DFT (r2SCAN) gives a Ga atom (bonded to 4 O; 3.76 Å from the defect) at an O vacancy holding one H (charge -1; as H on metal; the missing O was bonded to 3 Ga; nearest metals Ga at 1.4 Å, Ga at 1.9 Å, Ga at 2.0 Å, Ga at 3.2 Å and Ga at 3.5 Å) in amorphous oxide of In and Ga in the atomic ratio 1:5 (remark: such values missed their lab check; a learned potential made the glass; metals trap two of the electrons, and in HSE06 such forms are almost never as stable as charge +1) a ⁷¹Ga NMR quadrupolar coupling parameter C_Q of 29.6 MHz and an asymmetry parameter of the nuclear quadrupole interaction of 0.87. ωB97M-V//r2SCAN+rVV10 predicts that the reaction O-H* + FeCp2 → O-Fe(C5H5)* + CpH (first ligand exchange) on hydroxyl-terminated α-Al2O3(0001), 15.3 bridging OH per nm² (surface supercell of 1.37 nm²) (remark: not checked against measurements) has an E_ads before reaction (negative = bound) of -0.82 eV.